* Sn4BiTe5 (I4/m), (110) surface, 14.1 Å film: BEEF-vdW WF 3.9 eV